Calculated properties

| formula | space group | method | result |
|---|---|---|---|
| BaYCuFeO5 | P4/nmm | r2SCAN+U | bulk modulus B_0 134 GPa |
| Ca₄SiO₂ | C2/m | r2SCAN | net magnetic moment μ 0.00 Bohr magnetons per atom |